Computed values

Formula  Space group  Case  Method  Remark  Result  expt.
rhombohedral CsScC₂S₆  R-3  -  TASK  doubtful  directionally averaged hole effective mass (harmonic mean) 1.351 m₀  -
monoclinic ordered Ga₀.₂₅Al₀.₇₅P₀.₇₅Sb₀.₂₅  Cm  P = 2 GPa  DFT-LDA  -  volume per atom 21.3 Å³/atom  -
FrBiF6  R-3  -  HSE06 hybrid DFT  -  calculated Eg 5.55 eV  -
hexagonal NaBeP  P-6m2  -  PET-OMAD-S (machine-learned potential)  -  second-order elastic constant C44 16.85 GPa; Voigt-Reuss-Hill Poisson ratio ν_VRH 0.211  -
Ti6BAs2  P-62m  -  GGA-PBEsol  doubtful  electron-phonon resistivity at 300 K 31.3 μΩ cm  -
monoclinic MoP₂  C2/m  under biaxial strain of -3% in the (001) plane  r2SCAN meta-GGA  -  first-shell P bond distance (max.) 2.705 Å; out-of-plane strain ε⊥ for the (001) orientation 1.884 %  -
rhombohedral AlSiSe  R-3m  lattice parameters set to AlSiS values  DD-PBE0  -  calculated Eg 1.50 eV  -
monoclinic Pt₃S₂SeOTe₂  Cm  -  GGA-PBEsol  -  polycrystalline longitudinal elastic wave velocity vl 3.152 km s⁻¹; isotropic aggregate VS 1.849 km s⁻¹; elastic-constant Debye temperature TD 227.2 K  -
tetragonal Ti₂NiAu  P4mm  under biaxial strain of -2.4% in the (100) plane  HSEsol  -  volume per atom 14.3 Å³/atom  -
As2OSeS  P1  -2.4% biaxial strain in the (010) plane, other dimensions held  HSE06+D3(BJ)  -  calculated Eg^dir 1.351 eV; energy difference ΔE with respect to the unstrained lattice 4.514 meV per atom; mean biaxial stress (tension positive) -1.612 GPa  -
cubic RhAsSe  P2₁3  -  DD-RSH-CAM  -  calculated Eg^dir 1.836 eV  -
marcasite FeS₂  -  P = 2 GPa  r2SCAN meta-GGA  -  arithmetic mean of the Voigt and Reuss shear moduli 140.1 GPa; polycrystalline Young's modulus (Hill) 327.9 GPa; Voigt-Reuss-Hill Poisson ratio ν_VRH 0.170; polycrystalline longitudinal elastic wave velocity vl 8.405 km s⁻¹; isotropic aggregate VS 5.298 km s⁻¹  FeS2 (pyrite, Pa-3) at ambient pressure: shear modulus = 132.5 GPa, Young's modulus = 286.8 GPa (298 K, average value), Poisson's ratio = 0.15 (isotropic polycrystalline average), longitudinal speed of sound = 8000 m/s (average for the mineral), transverse speed of sound = 5.05 km/s (mean value for mineral)
rhombohedral Ba₂AuN  R3m  -  PET-OMAD-S (machine-learned potential)  -  ΔEf -0.52 eV/atom  -
tetragonal ordered LiIn₀.₅Ga₀.₅Te₂  I-4  -  DD-r2SCANH  -  calculated Eg^dir 2.825 eV  -
orthorhombic ZnGaAsO  Pca2₁  -  DD-PBE0  -  calculated Eg^dir 1.117 eV  -
trigonal ordered Na₀.₅Rb₀.₅Te₀.₅Se₀.₅  P3m1  -  PET-OMAD-S (machine-learned potential)  -  ΔEf -0.72 eV/atom  -